Simulation summary

According to PBEsol, Cu3TaAs2I2 in Cmm2 has an orientationally averaged effective hole mass (harmonic average) of 0.422 m0, a Hill shear modulus of 19.44 GPa, an aggregate Young's modulus Y (VRH) of 48.42 GPa, a ν_H of 0.245 and a longitudinal wave speed c_L in a polycrystal of 2.937 km s⁻¹. At the r²SCAN+rVV10 level, GaB3N4 in Imm2 (at 3 GPa) shows an atomic volume of 9.7 A^3/atom. At the r2SCAN level, La3YO6 in Pm ((001) plane strained biaxially by -1%) shows a unit-cell parameter a of 5.985 angstrom, a cell parameter along the b axis of 3.839 angstrom, a c of 6.777 angstrom, a ρ of 6.416 g/cm^3, an avg. NN distance r_NN of 2.350 angstrom and a shortest Y nearest-neighbour distance of 2.244 angstrom. At the PBEsol level, AgNbO2S in Ima2 shows a ΔH_f of -1.51 eV per atom.